DFT results

ZnMg₃La₄ (P4/mmm) / DFT (r2SCAN) / ω_p: 2.75 eV / rms band velocity at the Fermi level: 2.87 ×10⁵ m/s / resistivity–mean free path product (ρλ): 21.7 ×10⁻¹⁶ Ω m² / lowest free-carrier plasma energy: 2.35 eV / highest plasma frequency ω_p in any direction: 2.92 eV / product of resistivity and electron mean free path along the most favourable axis: 20.3 ×10⁻¹⁶ Ω m²
Sn₃Ga₃Mg₈ (P1̄) / DFT (r2SCAN) / ω_p: 5.27 eV / rms band velocity at the Fermi level: 7.80 ×10⁵ m/s / resistivity–mean free path product (ρλ): 14.9 ×10⁻¹⁶ Ω m² / lowest free-carrier plasma energy: 5.00 eV / highest plasma frequency ω_p in any direction: 5.64 eV / product of resistivity and electron mean free path along the most favourable axis: 13.5 ×10⁻¹⁶ Ω m²
AlZr₂ScC (P4/mmm) / DFT (r2SCAN) / ω_p: 3.77 eV / rms band velocity at the Fermi level: 4.83 ×10⁵ m/s / resistivity–mean free path product (ρλ): 16.8 ×10⁻¹⁶ Ω m² / lowest free-carrier plasma energy: 3.68 eV / highest plasma frequency ω_p in any direction: 3.94 eV / product of resistivity and electron mean free path along the most favourable axis: 15.4 ×10⁻¹⁶ Ω m²
Zn₂Pt₂Ti (C2/m) / DFT (r2SCAN) / ω_p: 3.99 eV / rms band velocity at the Fermi level: 4.46 ×10⁵ m/s / resistivity–mean free path product (ρλ): 15.1 ×10⁻¹⁶ Ω m² / lowest free-carrier plasma energy: 2.86 eV / highest plasma frequency ω_p in any direction: 4.51 eV / product of resistivity and electron mean free path along the most favourable axis: 12.4 ×10⁻¹⁶ Ω m²
SnCaGe (Cmcm) / DFT (r2SCAN) / ω_p: 5.29 eV / rms band velocity at the Fermi level: 8.24 ×10⁵ m/s / resistivity–mean free path product (ρλ): 15.4 ×10⁻¹⁶ Ω m² / lowest free-carrier plasma energy: 3.90 eV / highest plasma frequency ω_p in any direction: 6.46 eV / product of resistivity and electron mean free path along the most favourable axis: 10.7 ×10⁻¹⁶ Ω m²
Ti₄GeAs₇ (Pm) / DFT (r2SCAN) / ω_p: 2.48 eV / rms band velocity at the Fermi level: 3.94 ×10⁵ m/s / resistivity–mean free path product (ρλ): 33.2 ×10⁻¹⁶ Ω m² / lowest free-carrier plasma energy: 0.99 eV / highest plasma frequency ω_p in any direction: 3.23 eV / product of resistivity and electron mean free path along the most favourable axis: 20.2 ×10⁻¹⁶ Ω m²
Ta4Nb2C5 (C2/m) / DFT (r2SCAN) / ω_p: 3.82 eV / rms band velocity at the Fermi level: 4.63 ×10⁵ m/s / resistivity–mean free path product (ρλ): 17.1 ×10⁻¹⁶ Ω m² / lowest free-carrier plasma energy: 3.31 eV / highest plasma frequency ω_p in any direction: 4.12 eV / product of resistivity and electron mean free path along the most favourable axis: 14.6 ×10⁻¹⁶ Ω m²
In₆CdRb (P4/mmm) / DFT (r2SCAN) / ω_p: 3.71 eV / rms band velocity at the Fermi level: 7.63 ×10⁵ m/s / resistivity–mean free path product (ρλ): 30.3 ×10⁻¹⁶ Ω m² / lowest free-carrier plasma energy: 2.37 eV / highest plasma frequency ω_p in any direction: 4.22 eV / product of resistivity and electron mean free path along the most favourable axis: 24.5 ×10⁻¹⁶ Ω m²
NiPt2Sn8 (P-1) / DFT (r2SCAN) / ω_p: 4.30 eV / rms band velocity at the Fermi level: 6.79 ×10⁵ m/s / resistivity–mean free path product (ρλ): 19.4 ×10⁻¹⁶ Ω m² / lowest free-carrier plasma energy: 3.44 eV / highest plasma frequency ω_p in any direction: 5.21 eV / product of resistivity and electron mean free path along the most favourable axis: 13.8 ×10⁻¹⁶ Ω m²
Sn₃Pb₄Ce₃ (Cmmm) / DFT (r2SCAN) / ω_p: 3.53 eV / rms band velocity at the Fermi level: 4.77 ×10⁵ m/s / resistivity–mean free path product (ρλ): 21.0 ×10⁻¹⁶ Ω m² / lowest free-carrier plasma energy: 3.07 eV / highest plasma frequency ω_p in any direction: 4.03 eV / product of resistivity and electron mean free path along the most favourable axis: 17.3 ×10⁻¹⁶ Ω m²
IrRu₂Y₃ (P4/mmm) / DFT (r2SCAN) / ω_p: 5.94 eV / rms band velocity at the Fermi level: 7.30 ×10⁵ m/s / resistivity–mean free path product (ρλ): 10.6 ×10⁻¹⁶ Ω m² / lowest free-carrier plasma energy: 5.85 eV / highest plasma frequency ω_p in any direction: 5.99 eV / product of resistivity and electron mean free path along the most favourable axis: 10.2 ×10⁻¹⁶ Ω m²
GaNi₁₂As₃ (P4/mmm) / DFT (r2SCAN) / ω_p: 2.68 eV / rms band velocity at the Fermi level: 2.29 ×10⁵ m/s / resistivity–mean free path product (ρλ): 17.0 ×10⁻¹⁶ Ω m² / lowest free-carrier plasma energy: 2.06 eV / highest plasma frequency ω_p in any direction: 2.95 eV / product of resistivity and electron mean free path along the most favourable axis: 14.1 ×10⁻¹⁶ Ω m²